First-principles data

DD-RSH-CAM predicts that a Kᵢ center in B-niobia (remark: a lower state may be missing; a further charge may be stable; this method missed its lab check) has a highest stable charge of 1 e and a lowest stable charge of 0.00 e.

harmonic transition-state theory on RPBE//rev-vdW-DF2 predicts that the reaction Sc(N(CH3)2)3* → Sc(N(CH3)2)2* + N(CH3)2* on Al/Sc-terminated Al3Sc(111) precovered with 15.3 Al per nm² (2.03 nm² of surface per periodic cell) (remark: the surface itself rearranges; only an estimate, as no saddle converged; may be too fast, as any rise to the separated fragments isn't counted) has a log10 of the reaction probability per collision from the gas (300 °C) of 0.0.

PBEsol on r2SCAN geometries gives Mg solute in molybdenum monocarbide (MoC) (P6̄m2, no. 187) (Δμ_i ≤ 0 and vacancy E_f ≥ 0 as the only bounds on the rich limits, no limits from other compounds) (remark: the same calculation in r2SCAN missed its lab check) an equilibrium activation energy of diffusion by Mo vacancies, from its most stable site (Mo-rich) of 8.76 eV and an equilibrium activation energy of diffusion by Mo vacancies, from its most stable site (C-rich) of 8.31 eV.

r2SCAN meta-GGA gives Fe_Ge at the 90° Shockley partial in germanium (Ge) (Fd3̄m, no. 227) (Burgers vector 1/6⟨112⟩, line along ⟨110⟩, glide plane (111), core structure: glide set, with the double-period reconstruction, one defect per 16.1 Å of line) a distance from Fe to its nearest atom (at the core, charge -1) of 2.29 Å, a Löwdin charge of Fe (at the core, charge -1) of 0.83 e, a Hirshfeld moment of Fe (at the core, charge -1) of 2.81 μB, a distance of its best site from the core's centre (charge -1) of 0.4 Å and an excess Voronoi volume of its best site in the clean core (charge -1) of 2.6 %.